First-principles data

Crystal, Symmetry, System, Method, Remark, Result
(112̄0) LaPtSbO₆ surface, #149, film thickness 10.5 Å, PBEsol, -, theoretical minimum direct band gap 0.702 eV
HgZnS₂, #122, "point defect Li_Zn, sublattice concentration 1/8", r2SCAN+rVV10, -, substitutional energy 0.4 eV
(110) quaternary Heusler MnRhCoSn surface, -, film thickness 4.3 Å, PBEsol+DMFT, -, theoretical energy band gap 0.0 eV
BaSrCa₂Sb₂O, #44, -, HSE06, -, enthalpy of formation -1.7 eV/atom
LaNi4Zn2, I4/mmm, -, WC, -, density of states within about 0.2 eV of the Fermi energy 0.725 states/eV per atom
Cu5Al, P-62m, "(10-10) surface, 11.5 Å film", HSE06, doubtful: it includes the strain energy of another functional's geometry, surface energy per unit area 1.6 J/m^2
(110) CdHgTe₂ surface, #122, film thickness 13.8 Å, r2SCAN, -, electron affinity (EA) 4.3 eV
AgCu, P4/nmm, "(100) surface, 7.1 Å film", r2SCAN, -, density of states within about 0.2 eV of the Fermi energy 0.331 states/eV per atom
HfRh₄Zn₂Al, #123, "point defect Cd_Al, sublattice concentration 1/4", r2SCAN+D3(BJ), -, density of states within about 0.4 eV of the Fermi energy 0.253 states/eV per atom
PtPdSi, #129, -, HSEsol, -, density of states within about 0.4 eV of the Fermi energy 0.159 states/eV per atom
CdHg2Zn2Te5, Cm, "neutral Te vacancy (site 4 of 5), 30-atom cell, from the pure elements", mBEEF, doubtful: it includes the strain energy of another functional's geometry, formation enthalpy 1.8 eV
K2CdGeO4, I-4, "(100) surface, 14.7 Å film", vdW-DF2, -, theoretical energy band gap 2.0 eV